tetragonal MnCrAsO$_6$ in P4$_2$nm by HSE06 hybrid DFT -> calculated band gap 1.97 eV
orthorhombic intermetallic Cs$_2$KInBi$_2$ in Ibam by HSE06 hybrid DFT -> calculated band gap 0.83 eV
monoclinic sodium cadmium thorium sulfide (Na$_2$CdThS$_4$) in P2/m by HSE06 hybrid DFT -> calculated band gap 2.92 eV
triclinic CsPu(SO$_4$)$_2$ in P$\bar{1}$ by r2SCAN meta-GGA -> calculated band gap 1.20 eV
orthorhombic intermetallic BaRh$_2$Sn$_2$ in Fddd by HSE06 hybrid DFT -> calculated band gap 0.00 eV
monoclinic strontium copper ruthenium oxide (SrCuRuO$_5$) in C2/c by HSE06 hybrid DFT -> calculated band gap 0.42 eV
CsCuRhCl6 in C2 by HSE06 hybrid DFT -> calculated band gap 2.42 eV
monoclinic cerium uranium plutonium nitride (Ce$_2$UPu$_3$N$_6$) in C2/m by HSE06 hybrid DFT -> calculated band gap 0.00 eV
trigonal rhodium ruthenium niobium oxide (RhRuNbO$_6$) in P$\bar{3}$1c by HSE06 hybrid DFT -> calculated band gap 0.90 eV
Ca2MnTaO6 in P-1 by HSE06 hybrid DFT -> calculated band gap 2.93 eV
tetragonal copper manganese iodide (Cu$_2$MnI$_4$) in P$\bar{4}$2m by r²SCAN+U+rVV10 -> calculated band gap 2.26 eV
Ta2VSe2S4 in R3m by HSE06 hybrid DFT -> calculated band gap 0.00 eV
orthorhombic NaZn$_2$(SeO$_3$)$_2$(OH) in Pnma by HSE06 hybrid DFT -> calculated band gap 5.69 eV
hexagonal chromium tin oxide (CrSnO$_2$) in P6$_3$/mmc by HSE06 hybrid DFT -> calculated band gap 0.00 eV
orthorhombic Ba$_6$P$_3$O in Cmc2$_1$ by HSE06 hybrid DFT -> calculated band gap 0.00 eV
rhombohedral chromium rhodium sulfide (Cr$_3$RhS$_6$) in R$\bar{3}$ by HSE06 hybrid DFT -> calculated band gap 1.18 eV